Computed values

| Crystal | Space group | System | Theory | Remark | Result |
|---|---|---|---|---|---|
| tetragonal KMgCl3 | P4/mbm | electrons | HSE06+SOC | - | thermoelectric power at 900 K and a carrier density of 1e+18 cm⁻³ -518 μV K⁻¹; thermoelectric power at 900 K and a carrier density of 1e+19 cm⁻³ -322 μV K⁻¹; thermoelectric power at 900 K and a carrier density of 1e+20 cm⁻³ -144 μV K⁻¹ |
| In7AlP8 | F-43m | P 2p core level, reference: CoP, in space group 62 | DFT-r2SCAN | - | VBM-referenced binding energy (BE) 127.59 eV; BE shift -1.91 eV; initial-state term of the binding energy shift ΔE_B -2.28 eV; BE shift due to core-hole screening 0.37 eV |
| monoclinic Cu2CdGeTeS3 | Cm | - | r2SCAN+SOC | The undoped crystal's own electrons and holes change the coefficient by 10 μV/K or more up to 10¹⁸ per cm³ at 600 K and up to 10¹⁹ at 900 K, and the second set's often at heavier doping and lower temperature too. Those values, of which some even have their sign reversed, hang on the gap, and on giving electrons and holes the same relaxation time. r2SCAN usually makes a gap too narrow. HSE06 gives these bands a gap of 1.17 eV | thermopower S at room temperature (undoped, direction of third-highest electrical conductivity) -805 μV K⁻¹; thermopower S at 600 K (undoped, direction of third-highest electrical conductivity) -397 μV K⁻¹; thermopower S at 900 K (undoped, direction of third-highest electrical conductivity) -268 μV K⁻¹ |
| monoclinic Pt(SO4)2 | C2/m | electrons | HSE06+SOC | - | thermoelectric power at 900 K and a carrier density of 1e+18 cm⁻³ -786 μV K⁻¹; thermoelectric power at 900 K and a carrier density of 1e+19 cm⁻³ -588 μV K⁻¹; thermoelectric power at 900 K and a carrier density of 1e+20 cm⁻³ -390 μV K⁻¹; thermoelectric power at 900 K and a carrier density of 1e+21 cm⁻³ -197 μV K⁻¹ |